Task: estimate the MACE-MPA-0 (machine-learned potential) result for Zr3NiO (space group Cmcm) ((001) biaxial strain, ε∥ = +2%, ε⊥ = 0).
Answer: energy relative to the unstrained cell 11.56 meV/atom and mean in-plane stress, positive in tension 5.405 GPa

Q: What does QSGW give for copper gallium sulfide (space group P-4m2) (in the CuGaSe2 lattice)?
A: The calculated band gap is 1.72 eV.
When unstrained CuGaS2 (chalcopyrite, I-42d) is measured, the band gap is 2.4 eV (direct).

Q: What does vdW-DF-cx give for Ta2NbMoC3 (space group R3m)?
A: The volume is 12.0 Å³/atom.

Q: What does r2SCAN give for palmierite-type Ba3Nb2O8?
A: The formation energy is -3.16 eV/atom.

Task: estimate the PBEsol result for Na2AgAsO4 (space group I-4).
Answer: formation energy -1.32 eV/atom

Task: estimate the HSEsol result for marcasite iron disulfide ((001)-plane biaxial strain: +1.5%).
Answer: calculated band gap 2.16 eV

Task: estimate the PBEsol result for LiSrP (space group P-6m2) (-1.2% biaxial strain in the (11-20) plane).
Answer: volume 21.4 Å³/atom

Q: What does r2SCAN give for LaOBr (space group P4/nmm)?
A: The lowest optical phonon at the zone centre (negative if imaginary) is 90.05 cm⁻¹, the mean lattice thermal conductivity at 300 K is 4.974 W/(m K), the lattice thermal conductivity across the c axis at 300 K is 6.589 W/(m K), the lattice thermal conductivity along the c axis at 300 K is 1.743 W/(m K) and the mean lattice thermal conductivity at 300 K with a single isotope of each element is 5.006 W/(m K).

Q: What does r2SCAN+rVV10 give for ThSe2Cl2 (space group C2/m) ((001)-plane biaxial strain: -3%)?
A: The calculated smallest direct gap is 1.520 eV.

Task: estimate the HSE06 result for HfPdGa (space group P-6m2).
Answer: bulk modulus 144 GPa

Task: estimate the SevenNet-0 (machine-learned potential) result for K2Ca2BiAs (space group P4mm).
Answer: elastic constant C44 5.57 GPa, Poisson's ratio (Hill average) 0.335, longitudinal speed of sound in a polycrystal 2.979 km/s, transverse speed of sound in a polycrystal 1.484 km/s and elastic Debye temperature 148.2 K

Q: What does MACE-MPA-0 (machine-learned potential) give for Au5Pb (space group R32)?
A: The formation energy is 0.03 eV/atom.

Q: What does rVV10 give for In3GaS4 (space group R3m)?
A: The formation energy is -0.63 eV/atom.

Task: estimate the r2SCAN result for Ti4Pt4Sn3Si (space group Pmm2).
Answer: volume 19.0 Å³/atom

Q: What does r2SCAN give for ZnCd2Al2Te6 (space group P1) (remark: without LO-TO splitting)?
A: The highest zone-center phonon frequency is 309 cm-1.

Q: What does LDA give for Pb2Fe2OS2F2 (space group I4/mmm) (in the Ba2Fe2OS2F2 lattice)?
A: The net magnetic moment is 0.87 μB/atom.

Q: What does LDA (VWN) give for SrPb2Bi (space group P4/mmm) ((110) biaxial strain, ε∥ = +1.6%, ε⊥ = 0)?
A: The mean Fermi velocity is 6.274 10⁵ m/s.

Task: estimate the PET-MAD-S 1.6 (machine-learned potential) result for BaGa2 (space group I4_1/amd).
Answer: lowest optical phonon at the zone centre (negative if imaginary) 68.39 cm⁻¹

Task: estimate the PBEsol+DMFT result for W2RuNi (space group P4/mmm).
Answer: largest lasting moment of a d shell in the paramagnet 0.067 μB, largest instantaneous moment of a d shell 1.511 μB and mass enhancement of the quasiparticles 1.106

Task: estimate the r2SCAN result for Li2SrSnTeSe3 (space group Cm).
Answer: density 4.433 g/cm³, mean distance to the nearest neighbour 2.643 Å, lattice constant a 8.531 Å, lattice constant b 9.940 Å, lattice constant c 6.629 Å and β of the conventional cell 128.8 °

Q: What does PBEsol give for YRu2B2 (space group I4/mmm)?
A: The bulk modulus is 76 GPa.

Task: estimate the HSE06 result for Al2B (space group R-3m) (remark: doubtful: it includes the strain energy of another functional's geometry).
Answer: formation energy 0.02 eV/atom

Task: estimate the HSE06 result for MnCoNiMg (space group F-43m) (remark: doubtful).
Answer: formation energy -0.13 eV/atom

Q: What does r2SCAN+D3(BJ) give for Hf3S2Se2Te2 (space group P3m1) ((0001)-plane biaxial strain: -2.25%)?
A: The lattice constant a is 3.690 Å, the lattice constant c is 19.19 Å, the density is 7.433 g/cm³, the mean distance to the nearest neighbour is 2.641 Å, the shortest distance from S to its first shell of neighbours is 2.517 Å and the longest distance from S to its first shell of neighbours is 2.544 Å.